Q: What does DFT-r2SCAN give for the HfRuIrIn(110) surface (No. 216)?
A: The electron work function is 4.42 eV.

Q: What does DFT-r2SCAN give for the (001) surface of Ti4V2Ga2Ge4C3 (C2)?
A: The electron work function is 4.80 eV.

Task: estimate the DFT-r2SCAN result for the Tm2RhGe2(001) surface (No. 12).
Answer: electron work function 3.68 eV

Q: What does DFT-r2SCAN give for the BaNd4Os5Si15(120) surface (No. 79)?
A: The electron work function is 4.02 eV.

Task: estimate the DFT-r2SCAN result for the FeCo2B3(130) surface (No. 62).
Answer: electron work function 4.88 eV

Q: What does DFT-r2SCAN give for the Zr2AuN(150) surface (No. 63)?
A: The electron work function is 3.45 eV.

Q: What does DFT-r2SCAN give for the W6AlGe(001) surface (No. 51)?
A: The electron work function is 3.78 eV.

Task: estimate the r2SCAN+rVV10 result for the Ag2Te2S(001) surface (No. 12).
Answer: electron work function 5.07 eV

Q: What does DFT-r2SCAN give for the (131) surface of Zr6C5N (C2/m)?
A: The electron work function is 3.53 eV.

Q: What does DFT-r2SCAN give for the Ti3Ta2Re4Pd(001) surface (No. 123)?
A: The electron work function is 3.96 eV.

Q: What does DFT (LDA) give for the ZrIrHg(110) surface (No. 63)?
A: The electron work function is 4.43 eV.

Task: estimate the DFT-r2SCAN result for the Sc2ZrTlP2S2(0001) surface (No. 194).
Answer: electron work function 3.07 eV

Q: What does DFT-r2SCAN give for the (211) surface of LiCuAl (Imma)?
A: The electron work function is 4.19 eV.

Q: What does DFT-r2SCAN give for the CaRu2B2(110) surface (No. 70)?
A: The electron work function is 4.34 eV.

Task: estimate the DFT-r2SCAN result for the NiAlSi(0001) surface (No. 166) (spin-unpolarized).
Answer: electron work function 5.13 eV

Q: What does r2SCAN+rVV10 give for the ScIn2Se4(0001) surface (No. 166)?
A: The electron work function is 3.95 eV.

Task: estimate the vdW-DF-cx result for the Hf2Pb2C(0001) surface (No. 166).
Answer: electron work function 4.81 eV

Task: estimate the r2SCAN+rVV10 result for the Ba3Pt2(11-20) surface (No. 148).
Answer: electron work function 2.37 eV

Task: estimate the DFT-r2SCAN result for the (001) surface of La2Ni2Ir (C2/m) (no spin).
Answer: electron work function 2.34 eV

Task: estimate the DFT-r2SCAN result for the Ru2TaSn(112) surface (No. 139).
Answer: electron work function 4.35 eV

Task: estimate the DFT-r2SCAN result for the (103) surface of Y2Pb3O2 (I4/mmm).
Answer: electron work function 3.61 eV

Q: What does DFT-r2SCAN give for the Co2OsGe2As4(010) surface (No. 14) (spin-unpolarized)?
A: The electron work function is 4.67 eV.

Task: estimate the DFT-r2SCAN result for the MgPd4(310) surface (No. 87).
Answer: electron work function 4.65 eV

Q: What does DFT-r2SCAN give for the (211) surface of Co2VSi (Fm-3m)?
A: The electron work function is 4.30 eV.

Task: estimate the DFT-r2SCAN result for the VNiB3(001) surface (No. 141) (spin-unpolarized).
Answer: electron work function 5.12 eV

Q: What does DFT-r2SCAN give for the (110) surface of LaOs4B4 (P42/n)?
A: The electron work function is 2.97 eV.

Q: What does DFT-r2SCAN give for the Pt3AuSi(112) surface (No. 129)?
A: The electron work function is 5.28 eV.

Q: What does DFT-r2SCAN give for the TbTiSi(001) surface (No. 129)?
A: The electron work function is 2.76 eV.

Task: estimate the DFT-r2SCAN result for the (101) surface of ThMnB2 (Pnma).
Answer: electron work function 2.53 eV

Q: What does DFT-r2SCAN give for the TiVSb4(101) surface (No. 124)?
A: The electron work function is 4.30 eV.

Task: estimate the DFT-r2SCAN result for the MoAlSi(11-21) surface (No. 153).
Answer: electron work function 4.52 eV

Task: estimate the DFT-r2SCAN result for the (0001) surface of ScMg2Rh3 (P-3m1).
Answer: electron work function 4.19 eV